Crystal & Space group & Functional & Magnitude of the valence-band spin splitting [meV] & Valence-band spin-splitting coefficient α [eV Å] & Spin splitting of the conduction band [meV] & Linear spin-splitting coefficient of the conduction band [eV Å] \\
\hline
CsLiCdF$_4$ & P2$_1$/m, no. 11 & r²SCAN+SOC & 0.00 & 0.00 & 0.00 & 0.00 \\